Calculated properties

HSE06-D3(BJ) on r2SCAN+rVV10 geometries run on one HF molecule on freestanding O-doped porous monolayer h-BN (one N and the three adjacent atoms removed, O substituting for the 6 rim atoms), at the transition state for passing through finished: calculated occupied–unoccupied gap at the Brillouin-zone centre (68-atom periodic sheet) = 5.86 eV
RPBE on r2SCAN+rVV10 geometries run on one Rh atom on free-standing monolayer 1T-PtSe2 with one Se vacancy in the upper face (remark: the same calculation in r2SCAN+rVV10 missed its lab check) finished: ETS (through-sheet penetration, free atom = 0) = -1.80 eV, saddle-point energy for permeation through the sheet, relative to an adatom on the pristine sheet = 0.69 eV
r2SCAN-D4/SMD//B3LYP-D4 with 12 explicit outer waters run on the aqueous equilibrium [In(H2O)6]³⁺ + CH4N2O ⇌ [In(CH4N2O)(H2O)5]³⁺ + H2O, ligand, in any protonation state: urea (remark: the same calculation in ωB97M-V/SMD missed its lab check; the method's mean absolute error on like measurements is 1.9 log units) finished: common logarithm of the equilibrium binding constant at 25 °C = 0.3
PBEsol with a finer k-mesh on r2SCAN+rVV10 geometries run on wurtzite-structured GaN(0001) thin film with titanium-terminated TiB2(0001) top and bottom electrodes shorted together, 8 cation planes thick, AlB2-type TiB2 strained to fit the film, abrupt single-domain model (remark: the same calculation in r2SCAN+rVV10 missed its lab check; the electrode is strained by up to 5.2%; carriers spilled into the film in r2SCAN+rVV10, so barriers and fields reflect a pinned band edge, not the interface; includes any change in the interface's bonding) finished: change in the interfacial barrier EC − EF on ferroelectric switching (P away from minus toward the electrode) = -0.88 eV
r2SCAN-D4//ωB97X-D3(BJ) run on gas-phase dissociative electron attachment e⁻ + Sn(nBu)Cl2 → SnCl2 + nBu⁻ (remark: not checked against measurements) finished: thermodynamic energy threshold E_thr at 0 K = 1.02 eV
optB88-vdW//rev-vdW-DF2 run on reaction Ti(N(CH3)2)2(NH2)* → Ti(N(CH3)2)2(NH)* + H* on N/Ti-terminated TiN(100) (remark: the same calculation in rev-vdW-DF2 missed its lab check) finished: ETS − EIS, with the adsorbed reactant as initial state = 0.97 eV
DFT-r2SCAN run on a-InGaZnO4 (cooling rate 3 K/ps), O atom (bonded to 1 Ga and 3 Zn; 3.75 Å from the defect) at an O vacancy (charge +2; the missing O was bonded to 1 In, 1 Ga and 2 Zn; nearest metals Zn at 2.1 Å, In at 2.2 Å, Zn at 2.3 Å, Ga at 2.6 Å and Ga at 3.6 Å) (remark: such values missed their lab check; a learned potential made the glass; includes a lasting rearrangement of the glass) finished: nuclear quadrupole coupling constant C_Q of ¹⁷O = 2.04 MHz, asymmetry parameter of the nuclear quadrupole interaction = 0.73
LC-ωPBE-D3(BJ)/SMD//B3LYP-D4 run on aqueous cleavage of the Ge-Si bond of Ge(OSiH3)3-SiH3 (a cluster model of SiGe under its native oxide) by F⁻, 3 further explicit waters, etchant at 1 mol/L, associative path (remark: this method missed its lab check) finished: free energy of the pre-reaction complex with respect to the isolated reactants at 25 °C = 35.9 kJ mol⁻¹, relative Gibbs energy of the intermediate adduct (25 °C, separated reactants taken as zero) = 21.6 kJ mol⁻¹, Gibbs energy of the second transition state relative to the separated reactants (Ge-O forms, Ge-Si breaks and H transfer, 25 °C) = 181.5 kJ/mol, relative Gibbs energy of the post-reaction complex (25 °C, separated reactants as zero) = -1.0 kJ mol⁻¹